DFT results

Ni2CuAl (space group P4/mmm) by HISS → elastic constant C13 169.8 GPa, elastic constant C33 216.2 GPa, elastic constant C44 138.8 GPa, Poisson's ratio (Hill average) 0.315, longitudinal speed of sound in a polycrystal 6.042 km/s, transverse speed of sound in a polycrystal 3.138 km/s
MnCo2Pt9 (space group P4/mmm) by PBEsol → elastic constant C13 208.0 GPa, elastic constant C33 360.9 GPa, elastic constant C44 132.6 GPa, largest spin moment on one atom 3.732 μB, Poisson's ratio (Hill average) 0.320, longitudinal speed of sound in a polycrystal 4.616 km/s
SrMnAgP (space group P4/nmm) by PBEsol → elastic constant C13 36.49 GPa, elastic constant C33 96.71 GPa, elastic constant C44 11.92 GPa, largest spin moment on one atom 1.504 μB, Poisson's ratio (Hill average) 0.330, longitudinal speed of sound in a polycrystal 4.266 km/s
ordered AlAs0.8Sb0.2 (space group I-4) by vdW-DF2 → elastic constant C13 36.13 GPa, elastic constant C33 87.44 GPa, elastic constant C44 46.07 GPa, Poisson's ratio (Hill average) 0.221, Vickers hardness (empirical estimate) 5.498 GPa, longitudinal speed of sound in a polycrystal 5.370 km/s
Sr2RhAl (space group R3m) by LDA → elastic constant C13 18.45 GPa, elastic constant C33 35.68 GPa, elastic constant C44 4.64 GPa, Poisson's ratio (Hill average) 0.421, longitudinal speed of sound in a polycrystal 3.138 km/s, transverse speed of sound in a polycrystal 1.156 km/s
Mg2SnTe4 (space group I-42m) by PBEsol → elastic constant C13 20.35 GPa, elastic constant C33 33.02 GPa, elastic constant C44 16.36 GPa, Poisson's ratio (Hill average) 0.298, longitudinal speed of sound in a polycrystal 2.642 km/s, transverse speed of sound in a polycrystal 1.417 km/s
UAsS (space group P4/nmm) by PBEsol → elastic constant C13 42.20 GPa, elastic constant C33 206.1 GPa, elastic constant C44 67.85 GPa, largest spin moment on one atom 1.855 μB, Poisson's ratio (Hill average) 0.256, longitudinal speed of sound in a polycrystal 4.438 km/s; vs expt.: ordered moment = 1.14 μB (for U, neutron diffraction)
Sc2TeN (space group P4/mmm) by r2SCAN → elastic constant C13 34.11 GPa, elastic constant C33 231.6 GPa, elastic constant C44 42.77 GPa, Poisson's ratio (Hill average) 0.234, longitudinal speed of sound in a polycrystal 6.036 km/s, transverse speed of sound in a polycrystal 3.555 km/s
ScInGaAlSe6 (space group R3) by r2SCAN → elastic constant C13 22.73 GPa, elastic constant C33 82.42 GPa, elastic constant C44 10.98 GPa, Poisson's ratio (Hill average) 0.332, longitudinal speed of sound in a polycrystal 3.715 km/s, transverse speed of sound in a polycrystal 1.863 km/s
NaGeBiTe3 (space group P3m1) by PBEsol → elastic constant C13 23.06 GPa, elastic constant C33 49.01 GPa, elastic constant C44 22.68 GPa, Poisson's ratio (Hill average) 0.254, longitudinal speed of sound in a polycrystal 3.150 km/s, transverse speed of sound in a polycrystal 1.810 km/s
AgInSiSe4 (space group I-4) by PBEsol → elastic constant C13 26.92 GPa, elastic constant C33 49.35 GPa, elastic constant C44 24.59 GPa, Poisson's ratio (Hill average) 0.268, longitudinal speed of sound in a polycrystal 3.355 km/s, transverse speed of sound in a polycrystal 1.888 km/s
hR3-calcium disilicide by PBEsol → elastic constant C13 25.51 GPa, elastic constant C33 136.2 GPa, elastic constant C44 46.09 GPa, Poisson's ratio (Hill average) 0.205, longitudinal speed of sound in a polycrystal 7.296 km/s, transverse speed of sound in a polycrystal 4.445 km/s
LaAgOSe (space group P4/nmm) by r2SCAN → elastic constant C13 50.47 GPa, elastic constant C33 87.96 GPa, elastic constant C44 32.67 GPa, Poisson's ratio (Hill average) 0.288, longitudinal speed of sound in a polycrystal 4.167 km/s, transverse speed of sound in a polycrystal 2.272 km/s
SrPtBr6 (space group R-3) by AM05 → elastic constant C13 21.79 GPa, elastic constant C33 48.02 GPa, elastic constant C44 10.70 GPa, Poisson's ratio (Hill average) 0.365, longitudinal speed of sound in a polycrystal 2.734 km/s, transverse speed of sound in a polycrystal 1.261 km/s
Hf2TiRu (space group P4/mmm) by r2SCAN → elastic constant C13 103.1 GPa, elastic constant C33 191.1 GPa, elastic constant C44 72.88 GPa, Poisson's ratio (Hill average) 0.298, longitudinal speed of sound in a polycrystal 4.505 km/s, transverse speed of sound in a polycrystal 2.417 km/s
Mo2Ag2CoAl3 (space group P4mm) by PBEsol → elastic constant C13 107.6 GPa, elastic constant C33 237.0 GPa, elastic constant C44 79.03 GPa, largest spin moment on one atom 1.408 μB, Poisson's ratio (Hill average) 0.319
ordered FeIr2Ga0.5Al0.5 (space group P4/mmm) by LDA → elastic constant C13 233.9 GPa, elastic constant C33 347.5 GPa, elastic constant C44 143.3 GPa, largest spin moment on one atom 3.019 μB, orbital moment of the most magnetic element 0.076 μB, Poisson's ratio (Hill average) 0.338
Mg3Co4Ga (space group P4/mmm), using the Mg3Rh4Ga cell parameters by PBEsol → elastic constant C13 53.31 GPa, elastic constant C33 87.55 GPa, elastic constant C44 72.13 GPa, largest spin moment on one atom 0.890 μB, Poisson's ratio (Hill average) 0.239, longitudinal speed of sound in a polycrystal 4.823 km/s
ordered FeSn0.5Si0.5 (space group P4/mmm), using the Fe2GaSi cell parameters by PBEsol → elastic constant C13 296.9 GPa, elastic constant C33 525.5 GPa, elastic constant C44 154.0 GPa, Poisson's ratio (Hill average) 0.327, longitudinal speed of sound in a polycrystal 7.502 km/s, transverse speed of sound in a polycrystal 3.801 km/s
Sc2RuNi (space group P4/mmm) by HSE06 → elastic constant C13 68.14 GPa, elastic constant C33 243.3 GPa, elastic constant C44 53.75 GPa, Poisson's ratio (Hill average) 0.281, longitudinal speed of sound in a polycrystal 5.848 km/s, transverse speed of sound in a polycrystal 3.226 km/s
HgIrF6 (space group R-3) by PBEsol → elastic constant C13 25.77 GPa, elastic constant C33 49.12 GPa, elastic constant C44 14.73 GPa, largest spin moment on one atom 0.551 μB, Poisson's ratio (Hill average) 0.364, longitudinal speed of sound in a polycrystal 2.288 km/s
AsSeBr (space group P6_3mc) by r²SCAN+D3(BJ) → elastic constant C13 10.56 GPa, elastic constant C33 32.39 GPa, elastic constant C44 9.09 GPa, Poisson's ratio (Hill average) 0.262
Ti2FePd9 (space group P4/mmm) by PBEsol → elastic constant C13 165.9 GPa, elastic constant C33 279.7 GPa, elastic constant C44 123.5 GPa, largest spin moment on one atom 3.424 μB, Poisson's ratio (Hill average) 0.305, longitudinal speed of sound in a polycrystal 5.514 km/s
MgAs2O6 (space group P-421m) by PBEsol → elastic constant C13 117.6 GPa, elastic constant C33 375.9 GPa, elastic constant C44 87.27 GPa